Calculated properties

Q: What does r2SCAN meta-GGA give for Sn in hcp Ru at the symmetric tilt grain boundary with boundary plane (11-22) and rotation axis [1-100] (one solute atom per 0.95 nm²) (remark: not checked against measurements; the host has moments that may be an artifact)?
A: The segregation energy to the free surface, referenced to a substitutional solute in bulk Ru, most favourable site on either fracture surface (negative favours segregation) is -2.88 eV.

Q: What does r2SCAN meta-GGA give for defect complex of Sn_Ga and H near the interface of amorphous HfO<sub>2</sub> on amorphous InGa<sub>3</sub>Zn<sub>2</sub>O<sub>8</sub> (1.4 Å into the amorphous InGa3Zn2O8 from interface 1) (remark: one site in one model; includes a wider rearrangement of the stack; the passivant doesn't stay bonded at the defect; not checked against measurements)?
A: The binding energy versus interstitial H 4.9 Å into amorphous InGa<sub>3</sub>Zn<sub>2</sub>O<sub>8</sub>, positive if bound, p-type limit with E<sub>F</sub> at the a-InGa<sub>3</sub>Zn<sub>2</sub>O<sub>8</sub> VBM is 0.76 eV and the E<sub>bind</sub> (> 0 if bound) relative to interstitial H 4.9 Å into amorphous InGa<sub>3</sub>Zn<sub>2</sub>O<sub>8</sub>, E<sub>F</sub> at CBM (a-InGa<sub>3</sub>Zn<sub>2</sub>O<sub>8</sub>) is 0.76 eV.

Q: What does ωB97M-V/C-PCM//B3LYP-D4 with no outer waters and a literature proton hydration energy give for [Cu(H2O)6]³⁺(aq) ⇌ [Cu(OH)(H2O)5]²⁺(aq) + H⁺(aq) (remark: the same calculation in ωB97M-V/SMD missed its lab check; a ligand is largely a radical, so the oxidation state is only formal)?
A: The acid ionization constant (pK_a) at 25 °C is -27.8.

Q: What does PBEsol on rescaled r²SCAN geometries give for a free-standing 1.18 nm diameter [111] nanowire of cubic PtAl in P2<sub>1</sub>3, no. 198 (64 atoms per repeat, as Al32Pt32) (remark: not checked against measurements)?
A: The excess energy with respect to bulk at 0 K is 0.664 eV/atom and the energy relative to bulk, normalised to the nominal surface area (T = 0 K) is 2.18 J m⁻².

Q: What does HSE06 on r²SCAN+rVV10 geometries give for 4H hexagonal GdScO3 (stress-free) (remark: not checked against measurements; the 4H hexagonal cell's phonons weren't tested)?
A: The total energy referenced to the perovskite polymorph is 471.3 meV per formula unit.

Q: What does ωB97M-V/C-PCM//B3LYP-D4 give for the breaking of the Si-O bond in a cluster model of SiO<sub>2</sub>, SiF<sub>3</sub>-OSi(OSiH<sub>3</sub>)<sub>3</sub>, on reaction with F⁻ in the aqueous phase (3 further explicit waters, etchant at 1 mol/L, an alternative to the lowest path found, associative path) (remark: this method missed its lab check; rough, as a constrained structure stands in for a saddle)?
A: The Gibbs energy of activation at 25 °C taken as the largest increase from the reactants or any preceding minimum is 43.1 kJ/mol.

Task: estimate the scalar-relativistic ωB97M-V result for the Li–Mg pair (neutral atoms, isolated) (lowest electronic state found, head-on collision, by centre-of-mass energy) (remark: not checked against measurements).
Answer: internuclear separation at closest approach for E = 1 eV 2.094 Å, internuclear separation at closest approach for E = 3 eV 1.687 Å, internuclear separation at closest approach for E = 10 eV 1.162 Å, internuclear separation at closest approach for E = 30 eV 0.829 Å, internuclear separation at closest approach for E = 100 eV 0.570 Å and internuclear separation at closest approach for E = 300 eV 0.3558 Å

Task: estimate the HISS result for an Ag<sub>Si</sub>-H<sub>i</sub> pair in Si (elemental silicon) (net spin 2 μB at charge 0 and 1 μB at charge -1) (remark: the spin is unsure; such values missed their lab check).
Answer: reorganization energy in charge state 0, from the optimized geometry of charge state -1 0.17 eV, Huang–Rhys factor in charge state 0, starting from the geometry of charge state -1 11, ħω_eff, charge state q = 0, along the 0/-1 configuration coordinate 15 meV, reorganization energy in charge state -1, from the optimized geometry of charge state 0 0.14 eV, Huang–Rhys factor in charge state -1, starting from the geometry of charge state 0 11 and ħω_eff, charge state q = -1, along the 0/-1 configuration coordinate 13 meV